Computed values

CsZnSb (cesium zinc antimonide) (P-6m2) by r2SCAN+rVV10 -> net magnetic moment 0.0 μB/atom